formula & space group & system & theory & remark & result \\
\hline
Pm-3m ZrRu(100) on Fm-3m TbAs(100) & - & - & r²SCAN+rVV10 & - & work of interfacial separation 2.64 J/m^2; smallest cross-interface atomic separation 2.47 Å; contact potential difference V_CPD 0.0338 eV \\
Bi/CdSe(0001) Schottky contact & - & - & r2SCAN & - & interface energy E_int 0.503 J/m^2 \\
Pnma NiSi(001) on P2/c GdTaO4(001) & - & - & r²SCAN+rVV10 with HSE06 band edges & this method failed a lab check: a barrier's change between two metals on one substrate; 4f levels left out & Schottky barrier to the conduction band 1.55 eV; Schottky barrier to the valence band 4.06 eV \\
MgCoSi2 & Cmcm & - & r2SCAN & - & calculated density 4.26 g cm⁻³; formation energy with respect to competing phases 55 meV/atom; cohesive energy per atom 4.23 eV per atom; density of states at the Fermi level 0.33 per eV per atom \\
film of MgAl2Se4(0001) on NaErS2(10-11), lattice match 2 & - & - & r²SCAN+rVV10 & - & work of interfacial separation 0.219 J/m^2; smallest cross-interface atomic separation 2.95 Å; interface dipole (ID) 0.0580 eV \\
Lu2Sn2O7(110)/CsAuCl3(112) & - & - & r²SCAN+rVV10 with HSE06 band edges & - & E_v(film) - E_v(substrate) -0.805 eV; E_c(film) - E_c(substrate) 2.81 eV \\
amorphous Sc2Sn2O7 on 4H-SiC & - & - & r²SCAN with hybrid band edges & a learned potential made the glass & E_v(semiconductor) - E_v(insulator) 2.14 eV \\
SrTa2Ir2 & No. 139 & wavelength: 633, thickness: 10 & r²SCAN, for the best-conducting or the mean polarisation & above a zero of ε1 at 1.45 eV that is too damped to count & ħω_p of the lowest plasmon (most conductive polarisation or polarisation average) 14.64 eV \\